Calculated properties

PET-OMat-S (machine-learned potential) gives AuC3Co3Pd2Y6 (space group C2/m) a G_VRH of 52.21 GPa, a Young's modulus E in the Hill approximation of 135.6 GPa, a maximum zone-centre phonon frequency ω_max of the modelled cell of 827.1 cm^-1, an energy of mixing ΔE_mix (reference states: Y2CoPdC and Y2CoAuC, both in space group P4/mmm) of -1.045 meV/atom, a Poisson's ratio (Voigt–Reuss–Hill average) of 0.298 and a longitudinal wave velocity of the polycrystalline aggregate of 5.047 km/s.

PET-OMat-S (machine-learned potential) gives BiNi2P2Sb (space group P21) a bulk modulus K of 104 GPa.

DFT-HSE06 predicts that Fe2Mn5Ni3(110) surface (space group Cmmm) (9.3 Å film) (remark: doubtful: it includes the strain energy of another functional's geometry) has a surface energy σ of 2.1 J/m².

DFT-r2SCAN gives neutral carbon in an interstitial position (C_i) in AuGa4Y2Zn3 (space group P-4m2) (30-atom cell) a near-Fermi-level density of states (DOS, window half-width ≈ 0.4 eV) of 0.307 states/eV per atom.

r2SCAN+SOC gives a two-dimensional crystal of BrHHfSe (space group R3m) (2 layers) a direction-averaged hole mass mh (harmonic mean) of 0.522 m0.

DFT-PBEsol gives Zr substituting for Nb in NbMoRu6 (space group P4/mmm) (1 in 4) a near-Fermi-level density of states (DOS, window half-width ≈ 0.4 eV) of 1.063 states/eV per atom.

DFT-PBEsol gives HfTaNb (space group Cm) a near-Fermi-level density of states (DOS, window half-width ≈ 0.4 eV) of 1.264 states/eV per atom.

DFT-HSE06 predicts that Co3Zn (space group P-6m2) (remark: doubtful: it includes the strain energy of another functional's geometry) has a formation energy per atom of 0.0 eV per atom.

BEEF-vdW predicts that the (11-20) surface of NbPtCu (space group P-6m2) (10.8 Å film) has a near-Fermi-level density of states (DOS, window half-width ≈ 0.2 eV) of 0.921 states/eV per atom.

PET-OMAD-S (machine-learned potential) predicts that AlHfInTi (space group I4/mmm) has a polycrystalline transverse sound velocity of 2.530 km/s and an elastic Debye temperature θD of 317.9 K.

DFT-PBEsol gives PdSmZn(10-10) surface (space group P-62m) (6.2 Å film) (remark: doubtful) a near-Fermi-level density of states (DOS, window half-width ≈ 0.2 eV) of 3.560 states/eV per atom.

PET-OMat-S (machine-learned potential) predicts that Al2Fe3Ti (space group P4/mmm) has a formation energy per atom of -0.4 eV per atom.